formula, space group, case, functional, remark, result
Mg3Cu3S4Te2, P3m1, at 1 GPa, PET-OMat-S (machine-learned potential), without LO-TO splitting, ω_max(Γ) 395 1/cm
HfTaRh₂, #2, -, GGA-PBEsol, -, avg. distance from Hf to its 12 NNs 2.949 Å
CuPbBi, #216, -, optB88-vdW, without LO-TO splitting, ω_max(Γ) 96 1/cm
BaGaInS₄, #125, -, GGA-PBEsol, -, m_e* 0.41 m_e
PdAgC2, R-3m, -, GGA-PBEsol, -, V/N 12 Å³/atom
Ni₅Al, #65, -1.5% uniaxial strain along [001], GGA-PBEsol, -, lowest zone-centre optic mode frequency (negative when imaginary) 184.8 1/cm
PdCuZn₂, #123, -, GGA-PBEsol, without LO-TO splitting, ω_max(Γ) 204 1/cm
K₂PdS₂, #71, -, r²SCAN, -, density 3.417 g/cm3; average nearest-neighbour interatomic distance 2.728 Å; length of lattice vector a 3.614 Å; lattice parameter b 7.140 Å; c 9.370 Å; average S-site bond length (2 nearest neighbors) 2.381 Å
Be5Ti, P6/mmm, -, rMS-RPBEl, -, V/N 10 Å³/atom
YAgSn, #187, -, GGA-PBEsol, -, DOS near E_F (about ±0.4 eV) 0.391 states/eV per atom; Voigt–Reuss–Hill shear modulus 46.89 GPa; Young's modulus E in the Hill approximation 117.7 GPa; elastic tensor component C11 158.5 GPa; elastic tensor component C12 70.46 GPa; elastic tensor component C13 46.62 GPa
HfIn3N4, Pm-3m, -, PET-OMAD-S (machine-learned potential), -, Voigt–Reuss–Hill shear modulus 93.46 GPa; Young's modulus E in the Hill approximation 239.8 GPa; maximum zone-centre phonon frequency ω_max of the modelled cell 476.1 1/cm; ΔH_mix relative to HfN (Fm-3m) and InN (Fm-3m) 97.36 meV atom⁻¹; Hill-averaged Poisson ratio 0.283; aggregate compressional wave velocity V_P 5.664 km/s
Ti2NbIn, Fm-3m, -, r²SCAN, -, electrical resistivity at 300 K 26 μΩ·cm